Relaxed structures from a DFT study of the gas-phase protolysis Pt(CH3)2CpCl + HCl → Pt(CH3)CpCl2 + CH4

They can include metastable forms and fragments. Learned potentials proposed many of the starting structures.

A free molecule (6 C, 2 Cl, 8 H and 1 Pt atoms, singlet), relaxed in ωB97X-D3(BJ):
17
pbc="F F F"
Pt -0.482 0.125 -0.495
C -0.48 2.176 -0.414
H -1.204 2.547 -1.146
H -0.774 2.476 0.601
H 0.531 2.524 -0.661
C -0.297 -1.911 0.629
H -1.12 -2.622 0.686
C 0.702 -1.88 -0.342
H 0.807 -2.563 -1.184
C 1.514 -0.687 -0.122
H 2.383 -0.394 -0.709
C 1.047 -0.058 1.072
H 1.46 0.842 1.527
C -0.14 -0.739 1.484
H -0.762 -0.492 2.343
Cl -0.401 0.369 -2.787
Cl -2.783 0.287 -0.482

The reactants' complex (7 C, 2 Cl, 12 H and 1 Pt atoms, singlet), relaxed in ωB97X-D3(BJ):
22
pbc="F F F"
Pt -0.069 0.286 -0.21
C 0.647 2.17 -0.596
H -0.157 2.883 -0.364
H 0.913 2.266 -1.656
H 1.527 2.378 0.03
C 1.66 -0.306 -1.147
H 1.605 -1.396 -1.278
H 2.532 -0.039 -0.533
H 1.736 0.17 -2.132
C -0.057 -1.377 1.355
H 0.585 -2.248 1.223
C 0.358 -0.085 1.869
H 1.319 0.143 2.329
C -0.82 0.761 1.894
H -0.85 1.791 2.249
C -1.869 0.063 1.278
H -2.868 0.448 1.073
C -1.392 -1.267 0.94
H -1.966 -2.04 0.431
Cl -1.111 0.329 -2.291
Cl -0.782 -3.106 -2.13
H -0.943 -1.825 -2.333

An intermediate (7 C, 2 Cl, 12 H and 1 Pt atoms, singlet), relaxed in ωB97X-D3(BJ):
22
pbc="F F F"
Pt -0.289 0.249 -0.27
C 1.088 1.78 -0.419
H 0.664 2.666 0.069
H 1.255 1.981 -1.483
H 1.983 1.388 0.085
C 0.964 -1.061 -1.943
H 0.004 -1.559 -2.116
H 1.763 -1.819 -1.924
H 1.16 -0.297 -2.701
C -1.49 0.877 1.32
H -1.857 1.9 1.398
C -2.266 -0.265 0.802
H -3.228 -0.182 0.296
C -1.488 -1.406 0.926
H -1.735 -2.402 0.56
C -0.218 -1.024 1.549
H 0.673 -1.643 1.699
C -0.277 0.346 1.902
H 0.528 0.896 2.389
Cl -1.303 1.17 -2.127
Cl 2.807 -0.896 0.87
H 1.259 -0.699 -0.882
